Formula; Symmetry; Case; Method; Remark; Result
second transition state in the aqueous cleavage of the Si-H bond of SiH(GeH3)2-H (a cluster model of SiGe) by F⁻; -; "3 further explicit waters, etchant at 1 mol/L, associative path; at this point: Si-H breaks and H transfer"; B3LYP-D4/C-PCM; -; "Si-H distance (bond to the leaving group) 2.073 Å; magnitude of the imaginary frequency 323 cm-1"
amorphous ternary oxide containing gallium and zinc in a mole ratio of 1 to 2; -; "O atom (bonded to 1 Ga and 2 Zn; 3.70 Å from the defect) at an O vacancy holding one H (charge -1; as H on metal; the missing O was bonded to 2 Ga and 1 Zn; nearest metals Zn at 1.6 Å, Ga at 1.8 Å, Zn at 3.0 Å, Ga at 3.2 Å and Zn at 3.3 Å)"; HSE06 on r2SCAN geometries; "such values missed their lab check; a learned potential made the glass; metals trap two of the electrons, and in HSE06 such forms are almost never as stable as charge +1"; quadrupole coupling C_Q of ¹⁷O 5.24 MHz
wurtzite ZnO; P63mc; Sn on Zn's site next to Sn on Zn's site, charge +2, atom: O with 1 Sn at 2.02 Å and 3 Zn at 2.06 to 2.07 Å, 2.0 Å from the defect; PBEsol ΔSCF on r2SCAN geometries; such values missed their lab check; core-level O 1s binding-energy shift (relative to the perfect crystal) 1.30 eV
gas-phase reaction SnH3(NMe2) → SnH2 + HNMe2; -; -; ωB97M(2)//PBE0-D3(BJ); not checked against measurements; reaction enthalpy at 298 K 70.1 kJ/mol
TiSi2; Fddd; free-standing 2.98 nm thick (001) film, with a the shortest axis and c the longest, 14 atomic layers; r2SCAN meta-GGA; -; density of states at the Fermi level 0.364 states/(eV atom)
Sn(NMe2)4 adsorbed on amorphous InGaZnO4 with 6.9 OH per nm²; -; coverage 0.86 per nm², reacted: SnC8H25N4 (with H from the surface, on Ga and O); HSE06-D3//r2SCAN+rVV10; "not checked against measurements; one small patch, and a learned potential made the glass; the surface is metastable, as it has a lower form; other products may be lower"; reactive adsorption energy from the gas (negative if exothermic) -2.47 eV
baddeleyite-type HfO2; -; interstitial C, μ_tot(q = +2) = 0 μB, μ_tot(q = +1) = 1 μB; HISS; this method missed its lab check; "transition level above valence band (+2/+1) 4.13 eV; transition level below conduction band (+2/+1) 2.45 eV"
the gas-phase ion-pair formation e⁻ + W(CO)2(NH3) → W(CO)(NH3)⁻ + CO⁺ + e⁻; -; -; B2GP-PLYP-D3(BJ)//ωB97X-D3(BJ); not checked against measurements; thermochemical threshold energy at 0 K 16.12 eV
CH2CCHC_ads on nickel (111); -; -; rev-vdW-DF2; -; "shortest bond from adsorbate C to surface Ni 1.83 Å; longest C-C bond length within the adsorbate 1.44 Å; C-H bond length within the adsorbate 1.10 Å"
bixbyite In2O3; -; Pt replacing In, at the 8a Wyckoff position with 6 O nearest neighbours, average distance 2.18 Å; r2SCAN meta-GGA; this charge state isn't settled; "distance from the Pt atom to its nearest neighbour, O (charge +2) 2.01 Å; displacement of the Pt atom from the lattice site (charge +2) 0.00 Å; distance from the Pt atom to its nearest neighbour, O (charge +1) 2.04 Å; displacement of the Pt atom from the lattice site (charge +1) 0.01 Å"
planar-constrained hexagonal h-GaN with 16.7% of the cations replaced by In; -; stress-free, Ga40In8N48 SQS supercell, one configuration; r2SCAN+rVV10; not checked against measurements; energy relative to the wurtzite phase 457.7 meV per formula unit
diamond(111), with one H on each top C atom; -; reaction C-H* + HfCl4 → C-HfCl3* + HCl (ligand exchange on a hydrogen-ended surface), slab model with a 0.88 nm² lateral cell; transition-state theory on HSE06-D3(BJ)//r2SCAN+rVV10 with a ωB97M-V cluster correction; not checked against measurements; "log10 of the rate of crossing the barrier in s⁻¹ (from the gas at 1 Torr, per free site, 100 °C) -40.4; log10 of the rate of crossing the barrier in s⁻¹ (from the gas at 1 Torr, per free site, 200 °C) -31.7; log10 of the rate of crossing the barrier in s⁻¹ (from the gas at 1 Torr, per free site, 300 °C) -26.0; log10 of the rate of crossing the barrier in s⁻¹ (from the gas at 1 Torr, per free site, 400 °C) -22.0; log10 of the rate constant of crossing the barrier in s⁻¹ (from the adsorbed state, 100 °C) -34.7; log10 of the rate constant of crossing the barrier in s⁻¹ (from the adsorbed state, 200 °C) -24.8"
amorphous multicomponent oxide with In, Ga and Zn cations in a mole ratio of 1:2:1; -; "O atom (bonded to 2 Ga and 1 Zn; 3.22 Å from the defect) at an O vacancy (charge 0; the missing O was bonded to 1 Ga and 3 Zn; nearest metals Zn at 1.5 Å, Zn at 1.6 Å, Zn at 1.6 Å, Ga at 2.7 Å and In at 3.5 Å)"; r2SCAN meta-GGA; "such values missed their lab check; a learned potential made the glass"; "quadrupole coupling C_Q of ¹⁷O 5.31 MHz; field-gradient asymmetry η 0.61"
gas-phase reaction GeMe3(NHEt) → GeMe3(NH2) + C2H4; -; -; r2SCAN-D4//PBE0-D3(BJ); not checked against measurements; reaction enthalpy at 298 K 69.7 kJ/mol
H-terminated Si(110) (one H per top-layer Si atom); -; "surface Si atom (bonded to 3 Si, and to Si of the adsorbate; 0.2 Å above the adsorbate-free surface's top heavy atom) beside the adsorbed product of the step Si-H* + SiMe3(NMe2) → Si-SiMe3* + HNMe2, surface coverage 0.80 nm⁻²"; r2SCAN on r2SCAN+rVV10 geometries; the product may have lower forms; "Bader charge of Si (ground state) -0.16 e; Bader charge of Si (with the core hole, counting its charge) -1.51 e"
gas-phase reaction WCl5 + SiF(OH)(OSiH3)2 → W(OSiF(OSiH3)2)Cl4 + HCl; -; "second reactant: a molecular model of a silanol beside a fluoride; surface modeled: silica"; transition-state theory with Eckart tunneling on PBE0-D3(BJ)//ωB97X-D3(BJ); "not checked against measurements; overstated, as the saddle lies below the reactants; strong spin-orbit coupling is left out"; "log10 of the rate constant in cm³ molecule⁻¹ s⁻¹ (100 °C, high-pressure limit) -15.9; log10 of the rate constant in cm³ molecule⁻¹ s⁻¹ (200 °C, high-pressure limit) -16.1; log10 of the rate constant in cm³ molecule⁻¹ s⁻¹ (300 °C, high-pressure limit) -16.1; log10 of the rate constant in cm³ molecule⁻¹ s⁻¹ (400 °C, high-pressure limit) -16.2"
solute Cl at the Σ11 (113) [1-10] symmetric tilt boundary of a bcc Mo bicrystal; -; with 1.01 solute atoms per square nanometre; r2SCAN meta-GGA; this method missed its lab check; segregation energy from its most stable site in bulk Mo (negative if bound) (most stable site) -2.59 eV
gaseous LaCl2(SMe); -; name: dichloro(methanethiolato)lanthanum; ωB97M-V without VV10//ωB97X-D3(BJ); -; dipole moment 2.09 D
sapphire (Al2O3); -; Fe replacing Al, charge +2, spin 3/2, about C3 symmetry, nucleus: Fe with 6 O at 1.80 to 1.91 Å, part of the defect and with the most spin; HSE06 hybrid DFT; -; "net spin on the atom (in its Voronoi cell) 2.839 electrons; net s spin on the atom (in its PAW sphere) 0.015 electrons; net p spin on the atom (in its PAW sphere) 0.033 electrons; net d spin on the atom (in its PAW sphere) 2.774 electrons"
Si vacancy with added H near the interface of SiO2 on Si(001) (model 3); -; located in Si, interface 1 at a distance of 3.4 Å; HSE06 hybrid DFT; "one site in one model; shallow levels aren't counted; includes a wider rearrangement of the stack"; "stable charge with the Fermi level at the VBM of Si 1 e; stable charge with the Fermi level at the CBM of Si -1 e"
the aqueous cleavage of the Si-H bond of SiHF2-H by HF; -; 3 further explicit waters, etchant at 1 mol/L, associative path; ωB97M-V/C-PCM//B3LYP-D4; this method missed its lab check; "Gibbs energy barrier at 25 °C (largest rise from the reactants or any minimum reached first) 61.2 kJ/mol; log10 of the Eyring rate per bond in s⁻¹ (25 °C, 1 mol/L of etchant) 2.1"
interstitial H in amorphous In-Ga-Zn oxide (In:Ga:Zn = 2:3:1); -; -; HSE06 (relaxed in HSE06); "a learned potential made the glass; not checked against measurements; the RPA puts such levels lower in energy; some of its traps are shallow in r2SCAN, and may ionise in a larger cell"; "standard deviation over sites of the transition level (+1/-1) 0.28 eV; standard deviation over sites of the transition level (+1/-1, after any downhill hop at each charge) 0.26 eV"
OH-functionalized amorphous SiO2 at 4.1 OH/nm²; -; etch step (*O)3SiF + CH3F(g) → (*O)2SiF2 + *OCH3 (CH3F breaking the Si-O back bond), attack on the 1.63 Å bond of the Si with pre-reaction bonds to F (1.58 Å) and O (1.60, 1.61, 1.63 Å), in a cell of 1.45 nm²; HSE06-D3(BJ)//r2SCAN+rVV10 with a ωB97M-V cluster correction; "not checked against measurements; one patch of a glass that a learned potential made; one site of one small amorphous model; the reference surface relaxed to a lower form; the surface is metastable, as it has a lower form"; "adsorption energy before reaction (negative if bound) -0.37 eV; reaction energy (from the separated reactants to the product) -1.42 eV"
hydroxylated m-ZrO2(-111) surface (4.5 bridging OH/nm²); -; reaction O-H* + hexyne → O-(hexyne·H)* (hexyne = 3-hexyne), 1.33 nm² supercell, gas pressure 10 Pa; transition-state theory on HSE06-D3(BJ)//r2SCAN+rVV10; "r2SCAN+rVV10 missed its lab check on sticking probabilities; a lower path may exist"; "Arrhenius activation energy of the reaction from the adsorbed state (250 °C) 1.22 eV; log10 of the rate constant of the reaction from the adsorbed state in s⁻¹ (250 °C) 0.2; log10 of the reverse rate constant in s⁻¹ (250 °C) -2.2; log10 of the forward rate per site in s⁻¹, ignoring the reverse reaction (250 °C) -4.2"
Co solutes at the symmetric Σ11 (113)[1-10] tilt boundary in fcc Cu; -; Cu-site substitution, solute areal density 3.14 nm⁻²; r2SCAN + Landauer transport; "this method missed its lab check on pure metals' clean boundaries; the solute hardly binds there; the solute's site lies off the boundary plane; the functionals differ widely on the added resistance; what a magnetic solute adds depends strongly on the functional; may not be converged"; "specific resistance added to the clean boundary's 0.061 fΩ m²; specific resistance 0.126 fΩ m²; mean electron reflection probability 12.5 %; Landauer conductance per area 0.9925 ×10¹⁵ S/m²"
N in place of one Ta atom 1.3 Å below the Al-terminated Al3Ta(110) surface; -; N relaxes off the site; rev-vdW-DF2; -; "height of N above the clean surface's top atoms 0.03 Å; displacement of N from the lattice site 1.96 Å; distance from N to the nearest Al 1.84 Å; Bader charge of N -2.22 e; largest displacement of a host atom 0.48 Å"
a shorted capacitor of tetragonal (P4mm) PbTiO3 (001) between Ir(001) electrodes; -; 17 cation planes thick, ending in TiO2, fcc Ir strained to fit the film, abrupt single-domain model; spin-polarized r2SCAN+rVV10 on geometries relaxed without spin; "the same calculation in r2SCAN+rVV10 missed its lab check; carriers spilled into the film in r2SCAN+rVV10, so barriers and fields reflect a pinned band edge, not the interface; includes any change in the interface's bonding"; change in the electron barrier on polarization switching (pointing away from the electrode minus toward it) 0.88 eV
orthorhombic Rh2Sb; Pnma; after r2SCAN structural relaxation, unit cell with b < a < c; HSE06 hybrid DFT; -; "product ρλ of resistivity and mean free path (constant mean free path, along a) 30.1 ×10⁻¹⁶ Ω m²; product ρλ of resistivity and mean free path (constant mean free path, along b) 23.7 ×10⁻¹⁶ Ω m²; product ρλ of resistivity and mean free path (constant mean free path, along c) 20.1 ×10⁻¹⁶ Ω m²; product ρλ of resistivity and mean free path (constant mean free path, from the conductivity's mean over directions) 24.0 ×10⁻¹⁶ Ω m²"
the fcc Au(111) / fcc Rh(111) junction; -; listed from the bottom up, matched at 13:16 surface cells, strained by up to 1.1%, each crystal's close-packed rows turned from the last one's by 14°; LAK + Landauer transport; "the same calculation in r2SCAN missed its lab check; an idealized interface"; "specific resistance 0.496 fΩ m²; mean electron reflection probability (incident from the lower Au) 10.4 %; mean electron reflection probability (incident from the upper Rh) 65.7 %; Landauer conductance per area 0.7672 ×10¹⁵ S/m²"
single Cl-for-O substitution in an amorphous oxide with cation composition In:Ga:Zn = 1:1:2; -; O site originally coordinated by three Zn (1.93, 2.01, 2.11 Å) and one In (2.08 Å), EF at the CBM, relative to ½Cl2 and ½O2; DD-PBE0; "a learned potential made the glass; not checked against measurements; one site in one model; the ion has left its site, so it's more like an interstitial near a neutral vacancy"; formation energy (charge -1) 1.51 eV
gaseous GeCl2(NMe2); -; name: dichloro(dimethylamido)germanium; ωB97M-V without VV10//ωB97X-D3(BJ); -; dipole moment 3.69 D
F⁻ production by DEA to gas-phase AsO2F with AsO2 as the neutral fragment; -; -; PBE0-D3(BJ)//ωB97X-D3(BJ); not checked against measurements; thermochemical threshold energy at 0 K 0.49 eV